Computed values

RPBE//rev-vdW-DF2 gives *BHCl2 → *BHCl + *Cl over Mo(110) an ETS − EIS, with the adsorbed reactant as initial state of 0.09 eV and a TS energy vs. gas-phase reactant of -1.34 eV.

rev-vdW-DF2 gives I transfer from adsorbed cyclo[CH(SiI3)CHCHCHCH] to the Si-terminated IrSi(011) surface (indexed with b < a < c) to form adsorbed cyclo[CH(SiI2)CHCHCHCH] (remark: this method missed its lab check) an ETS − EIS, with the adsorbed reactant as initial state of 0.62 eV and a TS energy vs. gas-phase reactant of -1.34 eV.

r2SCAN+rVV10//rev-vdW-DF2 predicts that the reaction Ru(chd)(CO)3* → Ru(CO)3* + chd* on Ru(0001) (chd: 1,3-cyclohexadiene) (remark: the same calculation in rev-vdW-DF2 missed its lab check; only an estimate, as no saddle converged) has an ETS − EIS, with the adsorbed reactant as initial state of 1.54 eV and a TS energy vs. gas-phase reactant of -2.85 eV.

rev-vdW-DF2 predicts that C2H5* dissociation to CH3CH* + H* on the TiN(100) surface exposing both N and Ti (remark: this method missed its lab check) has an ETS − EIS, with the adsorbed reactant as initial state of 1.85 eV.

r2SCAN+rVV10//rev-vdW-DF2 gives the reaction Al(CH3CH(CH2)CH3)I* → Al(CH3CH(CH2)CH3)* + I* on Al-terminated γ-TiAl(110) (remark: the same calculation in rev-vdW-DF2 missed its lab check; the slab's lower magnetic state isn't used) an ETS − EIS, with the adsorbed reactant as initial state of 0.05 eV.

r2SCAN+rVV10//rev-vdW-DF2 predicts that the reaction O2* → 2 O* on Si-terminated hexagonal MoSi2(10-11) (remark: the same calculation in rev-vdW-DF2 missed its lab check; it probably has a faster way to split) has an ETS − EIS, with the adsorbed reactant as initial state of 0.05 eV and a TS energy vs. gas-phase reactant of -2.82 eV.

RPBE//rev-vdW-DF2 gives breakdown of CH2C(C)O already adsorbed on rhodium (111) into CH2CO* and adsorbed C an ETS − EIS, with the adsorbed reactant as initial state of 0.39 eV.

rev-vdW-DF2 gives the reaction Mo(NH)F3* → MoF3* + NH* on Mo/N-terminated β-Mo2N(001) (remark: this method missed its lab check) an ETS − EIS, with the adsorbed reactant as initial state of 1.66 eV.

rev-vdW-DF2 predicts that the dissociation of adsorbed CH3NC(CH3)(O)NCH3 into adsorbed N,N'-dimethylacetamidinate and O on Ni(111) (Me-amd: N,N'-dimethylacetamidinate) (remark: this method missed its lab check) has an ETS − EIS, with the adsorbed reactant as initial state of 0.37 eV.

rev-vdW-DF2 predicts that the reaction Al(C2H5)2(Cp)* → Al(C2H5)(Cp)* + C2H5* on Al/Rh-terminated RhAl(110) (remark: this method missed its lab check) has an ETS − EIS, with the adsorbed reactant as initial state of 0.24 eV and a TS energy vs. gas-phase reactant of -2.35 eV.

RPBE//rev-vdW-DF2 gives the reaction NHN* → NH* + N* on Ir(111) an ETS − EIS, with the adsorbed reactant as initial state of 1.36 eV.

rev-vdW-DF2 gives the fragmentation of Ti(CH3C(CH2)CH3)(CH3)Cl2 into Ti(CH3)Cl2 and CH3C(CH2)CH3 (all adsorbed) on the aluminum-terminated (110) facet of Al3Ti (remark: this method missed its lab check; the saddle is mainly another motion than the bond's breaking) an ETS − EIS, with the adsorbed reactant as initial state of 0.74 eV.

r2SCAN+rVV10//rev-vdW-DF2 predicts that *CH3CO → *CH2CO + *H over W(110) (remark: the same calculation in rev-vdW-DF2 missed its lab check) has an ETS − EIS, with the adsorbed reactant as initial state of 0.39 eV.

RPBE//rev-vdW-DF2 gives HBr_ads → Br_ads + H_ads on Al3Sc(111), Al/Sc-terminated (remark: the saddle is mainly another motion than the bond's breaking) an ETS − EIS, with the adsorbed reactant as initial state of 0.01 eV and a TS energy vs. gas-phase reactant of -0.02 eV.

rev-vdW-DF2 predicts that the dissociation of Ta(NH)F4* into Ta(NH)F3* and F* on N-terminated ε-TaN(10-11) (remark: this method missed its lab check; the barrier may be too low, as DFT didn't follow the whole path) has an ETS − EIS, with the adsorbed reactant as initial state of 0.17 eV.

RPBE//rev-vdW-DF2 gives the reaction Cu(iPr-amd)* → Cu* + iPr-amd* on Cu(111) (iPr-amd: N,N'-diisopropylacetamidinate) an ETS − EIS, with the adsorbed reactant as initial state of 0.73 eV and a TS energy vs. gas-phase reactant of -0.44 eV.